gallium nitride, Cd–vacancy complex (CdGa–VN), charge 0, atom: Cd with 3 N at 2.24 Å and 3 Ga at 2.84 to 2.87 Å, part of the defect by DFT-r2SCAN (remark: the vacancy's electrons may be shared out unevenly) → ground-state Bader charge of Cd 0.61 e